formula, space group, theory, refractive index perpendicular to the c axis at 589 nm, refractive index along the c axis at 589 nm
tetragonal ZnMnTe2, "P-4m2, tetragonal", r2SCAN+rVV10 shifted to the HSE06 gap, 2.89, 2.93